[LDA] rhombohedral Ga2NP [R3m], N_i⁰ center, 28 atoms per supercell, pure elements as reference (remark: doubtful: it includes the strain energy of another functional's geometry): E_form = 1.55 eV
[HSE06@PBE] 2H-CSi(10-10) surface, hydrogen-terminated film, 10.7 Å thick: E_vac − E_VBM = 5.53 eV
[HSE06@PBE] Zn2STe [P3m1], (11-20) surface, 4.0 Å film: theoretical band-gap energy = 3.88 eV [experiment: bulk ZnS0.5Te0.5 (alloy): band gap 2.36 eV]
[PBE+D3(BJ)] monoclinic GaSb3Se2Te4 [Cm]: formation energy = -0.19 eV/atom
[HSE06@PBE] cubic Al6BGaP8 [F-43m]: theoretical band-gap energy = 1.89 eV
[PBE] rhombohedral Y2ScGaN4 (yttrium scandium gallium nitride) [R3m], (11-20) face, 4.9 Å thin film (remark: doubtful: it includes the strain energy of another functional's geometry): γ_surf = 1.81 J m⁻²
[PBEsol] tetragonal HfO2, Hf_i⁰ center, 24 atoms per supercell: max. displacement of host atoms = 0.204 angstrom
[PBE+D3(BJ)] MoPBr [P63mc]: formation energy = -0.31 eV/atom